Computed values

Task: estimate the PBE0-D3(BJ) result for the gas-phase reaction VI3 → VI2 + I.
Answer: V-I internuclear distance to the outgoing ligand in the undissociated reactant 2.513 Å, total Wiberg-Mayer bond index to the leaving ligand 1.00, k_rel (relaxed force constant) of the bond undergoing dissociation 165 N/m, QTAIM charge of the leaving ligand in the reactant -0.46 e and De to unrelaxed fragments 249 kJ/mol